With r2SCAN, we obtain for La₃Rh₂Ga₉ (No. 71) a Re(ε) at 633 nm of 5.1 and an imaginary relative permittivity (2nk) at 633 nm of 25. With r2SCAN+rVV10, we obtain for Cs2KAg2Br7 (I4/mmm) a Re(ε) at 633 nm of -0.05 and an imaginary relative permittivity (2nk) at 633 nm of 1.1.